HSE06 predicts that a single silicon vacancy near the boundary between SiO2 and (001) Si0.5Ge0.5 epitaxially strained to Si (d = 0.6 Å from interface 1 into a-SiO2, first shell 1 Ge / 2 O / 1 Si) (remark: one site in one model; its rebonding leaves an atom further out short of a bond; not converged with the cell's size; this method missed its lab check) has a vertical level above valence band of Si0.5Ge0.5 (charge 0 to -1) of 0.32 eV, a relaxation energy after the vertical transition (charge 0 to -1) of 0.27 eV, a vertical level above valence band of Si0.5Ge0.5 (charge -1 to 0) of -0.13 eV, a relaxation energy after the vertical transition (charge -1 to 0) of 0.18 eV and a mass-weighted displacement ΔQ between the charge states (0/-1) of 3.2 amu^½ Å.